{"formula": "diamond cubic Si", "sg": "Fd-3m", "case": "interstitial H, charge +1, D3d symmetry", "xc": "HSE06 at r2SCAN's lattice", "mean bond length d_H–Si from the defect H to its 2 nearest Si atoms (64-atom host supercell, 1×1×1 k-mesh) [Å]": 1.578}